- Ni2Cu4SnSb7 (Pm, no. 6): PET-OMat-S (machine-learned potential) Debye temperature from elastic wave velocities 202.2 K
- Ti2ZnO (001) surface (Cmcm, no. 63), t_film = 4.1 Å: v2-sregTM work function Φ 3.62 eV
- ZnGePAs (Cc, no. 9): PBEsol Debye temperature from elastic wave velocities 367.3 K
- Al2WO6 (P-31m, no. 162): PBEsol B_0 257 GPa
- Co3Pd (I4/mmm, no. 139): EAM (force field) G_VRH 55.58 GPa, aggregate Young's modulus Y (VRH) 150.8 GPa, single-crystal elastic constant C11 210.6 GPa, single-crystal elastic constant C12 158.8 GPa, single-crystal elastic constant C13 154.8 GPa, single-crystal elastic constant C33 214.1 GPa
- K2Cu2SiC3 (I4mm, no. 107): PBEsol0 calculated band gap 2.52 eV
- tetragonal antiperovskite Cr3NAs (100) surface, t_film = 5.3 Å: r²SCAN (remark: doubtful: the cells may be in different spin or electronic states, so their differences needn't come from the stated change) work function Φ 3.54 eV
- FeGa3 (P42/mnm, no. 136), S_Ga center (3-fold site), site fraction 1/24: r²SCAN (remark: doubtful) cell length a 6.192 Å, length of lattice vector c 6.475 Å, ⟨d_NN⟩ (dopant site, 3-fold coordination) 2.320 Å, relative change in mean atomic volume -0.112 %